First-principles data

magnesium manganese telluride MgMnTe2 [Pnnm]
functional: r2SCAN+rVV10
largest atomic moment: 4.43 μB
magnetisation: 0.00 T
lead of parallel spins over the best other order: -54 meV per magnetic atom